We ran DFT (PBEsol) on Mg3MnZn2O6 (space group P3m1, #156) (P3m1 order with 12% unlike pairs) and found that its density is 4.069 g/cm³, its mean distance to the nearest neighbour is 1.981 Å, its lattice constant a is 3.280 Å and its lattice constant c is 31.06 Å.

When KLaRu2Se6 (space group P4/mmm, #123) is calculated with DFT (PBE), the density is 5.848 g/cm³, the mean distance to the nearest neighbour is 2.653 Å, the lattice constant a is 4.876 Å, the lattice constant c is 10.20 Å and the mean distance from the Se site to its 2 nearest neighbours is 2.540 Å.

When CdMgSSe (space group R3m) is calculated with DFT (PBEsol), the density is 4.074 g/cm³, the mean distance to the nearest neighbour is 2.518 Å, the lattice constant a is 4.149 Å, the lattice constant c is 20.32 Å and the mean distance from the Mg site to its 4 nearest neighbours is 2.510 Å.

We ran PBE+D3(BJ) on MoPBr (space group P-6m2, #187) and found that its density is 6.415 g/cm³, its mean distance to the nearest neighbour is 2.534 Å, its lattice constant a is 3.189 Å, its lattice constant c is 12.16 Å and its mean distance from the Mo site to its 6 nearest neighbours is 2.534 Å.

We ran DFT (PBE) on Au4Li (space group R-3m, #166) and found that its density is 15.39 g/cm³, its mean distance to the nearest neighbour is 2.783 Å, its lattice constant a is 2.879 Å, its lattice constant c is 35.85 Å and its mean distance from the Li site to its 12 nearest neighbours is 2.799 Å.

We ran DFT (PBEsol) on MgZrRuZn (space group F-43m, #216) and found that its density is 7.136 g/cm³, its mean distance to the nearest neighbour is 2.772 Å, its lattice constant a is 6.403 Å and its mean distance from the Zn site to its 8 nearest neighbours is 2.772 Å.

We ran DFT (PBE) on ordered RbBr0.5I0.5 (space group P4/mmm, #123) and found that its density is 3.816 g/cm³, its mean distance to the nearest neighbour is 3.736 Å, its lattice constant a is 4.347 Å, its lattice constant c is 8.700 Å and its mean distance from the Rb site to its 14 nearest neighbours is 4.016 Å.

When HfPtAl2 (space group Pmc21) is calculated with DFT (PBEsol), the density is 10.73 g/cm³, the mean distance to the nearest neighbour is 2.702 Å, the lattice constant a is 4.461 Å, the lattice constant b is 5.875 Å, the lattice constant c is 5.050 Å and the mean distance from the Hf site to its 12 nearest neighbours is 2.897 Å.

When TiAl3C3 (space group P63/mmc, #194) is calculated with DFT (r2SCAN), the density is 3.583 g/cm³, the mean distance to the nearest neighbour is 2.030 Å, the lattice constant a is 3.294 Å, the lattice constant c is 16.26 Å and the mean distance from the Ti site to its 6 nearest neighbours is 2.341 Å.

When ordered W0.5Mo0.5S2 (space group P-6m2, #187) is calculated with r2SCAN+D3(BJ), the density is 6.305 g/cm³, the mean distance to the nearest neighbour is 2.403 Å, the lattice constant a is 3.169 Å, the lattice constant c is 12.36 Å and the mean distance from the Mo site to its 6 nearest neighbours is 2.400 Å.

In the lab, LaH2 (Fm-3m) shows a density of 5120 kg/m³ and a = 5.669 Å (fcc). When fluorite-type lanthanum dihydride is calculated with DFT (PBEsol), the density is 5.353 g/cm³, the mean distance to the nearest neighbour is 2.421 Å, the lattice constant a is 5.592 Å and the mean distance from the La site to its 8 nearest neighbours is 2.421 Å.

When Fe3CoNi8 (space group Pmmm) is calculated with DFT (PBEsol), the density is 9.097 g/cm³, the mean distance to the nearest neighbour is 2.451 Å, the lattice constant a is 3.474 Å, the lattice constant b is 3.513 Å, the lattice constant c is 10.41 Å and the mean distance from the Co site to its 12 nearest neighbours is 2.459 Å.

In the lab, Cu2ZnSnSe4 (I-4) shows a density of 5.67 g/cm³. We ran rev-vdW-DF2 on copper zinc tin selenide (space group P4mm, #99) and found that its density is 5.557 g/cm³, its mean distance to the nearest neighbour is 2.521 Å, its lattice constant a is 4.886 Å, its lattice constant c is 7.849 Å and its mean distance from the Se site to its first shell of neighbours is 2.486 Å.

When Sc5SbSe2Te7 (space group P3m1, #156) is calculated with r2SCAN+D3(BJ), the density is 5.360 g/cm³, the mean distance to the nearest neighbour is 2.844 Å, the lattice constant a is 4.073 Å, the lattice constant c is 30.14 Å and the mean distance from the Sc site to its 6 nearest neighbours is 2.880 Å.

When WNb3 (space group R-3m, #166) is calculated with DFT (r2SCAN), the density is 11.08 g/cm³, the mean distance to the nearest neighbour is 2.820 Å, the lattice constant a is 9.206 Å, the lattice constant c is 2.833 Å and the mean distance from the Nb site to its 8 nearest neighbours is 2.823 Å.

Measurements on CuGaO2 (R-3m) find a density of 6.034 g/cm³ (X-ray). We ran DFT (PBE) on 2H-copper(I) gallium oxide (space group P63/mmc, #194) and found that its density is 6.000 g/cm³, its mean distance to the nearest neighbour is 1.910 Å, its lattice constant a is 3.022 Å, its lattice constant c is 11.57 Å and its mean distance from the Ga site to its 6 nearest neighbours is 2.021 Å.